DFT results

rhombohedral Cd6S3Se2Te (space group #160)
functional: r2SCAN meta-GGA
cell volume per atom: 28.0 A^3/atom

ε-InSe (space group P-6m2), +1.12% shear strain between [1-100] and [0001]
functional: r2SCAN+D3(BJ)
strain energy per atom: 0.107 meV per atom
tangential stress: 0.103 GPa